Calculated properties

Crystal	Case	Method	Remark	Gibbs energy of reaction at 25 °C [kJ/mol]	Electronic energy of reaction [kJ/mol]
reaction of SiF3(AsH2) with H2O in water to give SiF3(OH) and AsH3	1 M undissociated species in pure water, implicit solvent only	ωB97M-V/SMD//B3LYP-D4	checked against only a few measurements	-80.6	-65.0